Simulation summary

When an O atom (neighbours Zn at 1.93 Å (which has 4 O), Zn at 2.04 Å (4 O), Zn at 2.10 Å (3 O), In at 2.14 Å (5 O); 2.95 Å from the defect) at an O vacancy holding two H (charge 0; as two H on metals; the missing O was bonded to 3 Zn; nearest metals Zn at 1.6 Å, Zn at 2.1 Å, Zn at 2.3 Å, Zn at 3.1 Å and In at 3.7 Å) in a-InGaZnO4 (cooling rate 270 K/ps) is calculated with HSE06 on r2SCAN geometries (remark: such values missed their lab check; a learned potential made the glass; the sign means little, as η is near 1), the ¹⁷O C_Q is 1.01 MHz and the asymmetry parameter η of the electric field gradient tensor is 0.94.